Crystal; Symmetry; Theory; ΔH_f [eV atom⁻¹]
Tl3CrU3S8; R-3m; r2SCAN+rVV10; -1.26